Simulation summary

| formula | symmetry | case | theory | result |
|---|---|---|---|---|
| MgZn$_3$Se$_4$ | #215 | W substitutional on Zn, ordered phase of the alloy | DD-RSH-CAM | d$_{min}$(W–Se), q = +2 2.43 angstrom; off-centre displacement of the W atom at charge +2 0.01 angstrom; d$_{min}$(W–Se), q = +1 2.49 angstrom; off-centre displacement of the W atom at charge +1 0.03 angstrom; d$_{min}$(W–Se), q = 0 2.55 angstrom; off-centre displacement of the W atom at charge 0 0.01 angstrom |
| MgZn$_7$Se$_8$ | #216 | interstitial W, ordered phase of the alloy | HSE06 | d$_{min}$(W–Se), q = +3 2.69 angstrom; d$_{min}$(W–Zn), q = +2 2.61 angstrom; d$_{min}$(W–Zn), q = +1 2.59 angstrom; d$_{min}$(W–Zn), q = 0 2.58 angstrom |